[r2SCAN molecular dynamics] AlN(10-10), with one OH on each top Al and one H on each top N, recoil ejection of Al(OH) from the surface, kick along the outward normal to the group Al(OH) as a whole, which has 3 Al-N bonds to the surface and whose Al lies 2.16 Å below the highest atom, 0.93 nm² cell at 0 K, one trajectory after a recoil of 15.55 eV: upward displacement of the Al(OH) after 6.57 fs = 0.53 angstrom, upward displacement of the Al(OH) after 13.5 fs = 1.04 angstrom, upward displacement of the Al(OH) after 21.32 fs = 1.53 angstrom, upward displacement of the Al(OH) after 31.78 fs = 2.07 angstrom, upward displacement of the Al(OH) after 43.78 fs = 2.55 angstrom, upward displacement of the Al(OH) after 58.78 fs = 3.01 angstrom